DFT results

CH3 loss from Si(CH3)3(OC(CH3)(CHC(CH3)(O)))* to give Si(CH3)2(OC(CH3)(CHC(CH3)(O)))* and CH3* on Ir(111) by harmonic transition-state theory on optB88-vdW//rev-vdW-DF2 (remark: the same calculation in rev-vdW-DF2 missed its lab check on barriers) → log₁₀ of the forward rate constant kf (s⁻¹) at 200 °C -2.1, log₁₀ of the forward rate constant kf (s⁻¹) at 300 °C 0.2, log₁₀ of the forward rate constant kf (s⁻¹) at 400 °C 1.9, common logarithm of the rate constant of the back reaction in s⁻¹ per site, at 300 °C and unit coverages -6.6, log10 of the reaction probability per incident gas molecule at 300 °C -1.4
β-Ga2O3 in C2/m, F on O's site next to a vacancy of Ga, charge +1, spin 3/2, on the Ga site with 4 O at a mean 1.84 Å and the O site with 3 Ga at a mean 1.91 Å, about Cs symmetry, nucleus: Ga with 4 O at 1.82 to 1.87 Å, 1.87 Å from the atom with the most spin, mean of 2 alike by DD-PBE0 on HSE06 geometries (remark: the ground state is unsure; the isotropic part lacks core polarization) → ⁶⁹Ga isotropic hyperfine coupling -32.9 MHz, anisotropic part (A∥ − a_iso)/2 of the ⁶⁹Ga hyperfine interaction 0.57 MHz
the aqueous cleavage of the Si-N bond of Si(NH2)2F-NHSiH3 (a cluster model of silicon nitride) by HF, 4 further explicit waters, etchant at 1 mol/L, associative path by PBE0-D3(BJ)/SMD//B3LYP-D4 (remark: this method missed its lab check; in ωB97M-V/SMD it lies below a neighboring minimum, so is no barrier from that side) → ΔG(isolated reactants → H-transfer TS4) at 25 °C -43.1 kJ/mol
NH3* dissociation to NH2* + H* on the NiAl(110) surface exposing both Al and Ni by harmonic transition-state theory on RPBE//rev-vdW-DF2 → log₁₀ of the forward rate constant kf (s⁻¹) at 200 °C 0.9, log₁₀ of the forward rate constant kf (s⁻¹) at 300 °C 2.9, log₁₀ of the forward rate constant kf (s⁻¹) at 400 °C 4.3, common logarithm of the rate constant of the back reaction in s⁻¹ per site, at 300 °C and unit coverages 5.6, log10 of the reaction probability per incident gas molecule at 300 °C -8.7
rearranged form of amorphous SiO2 with F, recoil ejection of O from the surface, O sitting 0.80 Å below the top atom, 2-fold coordinated to substrate Si, kicked straight out along the normal, lateral cell area 1.45 nm², 0 K by r²SCAN (remark: not checked against measurements; a learned potential made the glass) → frozen-geometry removal energy E_rem of neutral O 9.45 eV
monoclinic HfO2 in P21/c, Cu on Hf's site, charge +1, spin 1, about C1 symmetry, nucleus: Hf with 7 O at 2.06 to 2.17 Å, 4.44 Å from the atom with the most spin by r2SCAN on HSE06 geometries (remark: hardly checked against measurements for such a metal; a lower, rearranged state exists; the ground state is unsure; the isotropic part lacks core polarization) → isotropic component of the ¹⁷⁷Hf hyperfine tensor -11.7 MHz, axial hyperfine constant b of hafnium-177 with A∥ = a + 2b 0.32 MHz
CuAu-ordered Ga0.5Al0.5As in P-4m2, no. 115, Ag(i) defect, ordered alloy, elemental reference states for all atomic chemical potentials by HSE (remark: a lower state may be missing; the guest may have taken a host atom's site; not checked against measurements) → ΔEf(q = -1) with the Fermi energy at the VBM 4.16 eV
CHCHCHCHCCHC/Ni(111) adsorption system by r2SCAN+rVV10//rev-vdW-DF2 (remark: the same calculation in rev-vdW-DF2 missed its lab check) → formation energy referenced to gas-phase CH4 and H2 8.34 eV
HF-mediated Ge–O bond scission in the GeO2 model cluster GeCl3-OGeH3 in water, plus 3 explicit H2O, etchant conc. 1 M, proceeding associatively by PBE0-D3(BJ)/SMD//B3LYP-D4 (remark: this method missed its lab check) → effective activation Gibbs energy at 25 °C (maximum rise above the lowest preceding minimum, reactants included) 47.5 kJ/mol, per-bond log10 TST rate (rate in s⁻¹) for 1 M etchant at T = 25 °C 4.5
Pt adatom at a close-packed Mo(110) step by transition-state theory on PBEsol with r2SCAN+rVV10's prefactor (remark: the same calculation in r2SCAN+rVV10 missed its lab check on barriers) → rate constant k(25 °C) per path for descent of the step by hopping 0.078 s⁻¹, rate constant k(100 °C) per path for descent of the step by hopping 35 s⁻¹, rate constant k(250 °C) per path for descent of the step by hopping 36000 s⁻¹, rate constant k(400 °C) per path for descent of the step by hopping 1.7e+06 s⁻¹
the reaction CCHC(C)CHO* + O* → CCHC(C)CO* + OH* on Ru(10-11) by r2SCAN+rVV10//rev-vdW-DF2 (remark: the same calculation in rev-vdW-DF2 missed its lab check) → activation energy relative to the separately adsorbed reactants 1.66 eV
AlHMe2 adsorbed on Si(100)-(2×1), with one OH and one H on each dimer, and every OH on the same side of the row, undissociated, 0.85 molecules/nm² by HSE06-D3//r2SCAN+rVV10 (remark: not checked against measurements; counts from the monomer, though the vapour can be largely dimers) → adsorption energy (negative if bound) -1.47 eV